First-principles data

| formula | symmetry | case | functional | remark | formation energy at the VBM for charge state 0 [eV] | formation energy at the VBM for charge state -1 [eV] | formation energy at the VBM for charge state -2 [eV] |
|---|---|---|---|---|---|---|---|
| W3Se4S2 | P-6m2 | Se vacancy, 2g (0, 0, 0.4), in the defect's most favourable growth limit | r2SCAN+rVV10 with HSE06 band edges | The perfect crystal gains by a distortion that a defect or a carrier set off in another calculation, so it is probably unstable at 0 K, and these numbers are for the undistorted form | 1.93 | 3.26 | 4.68 |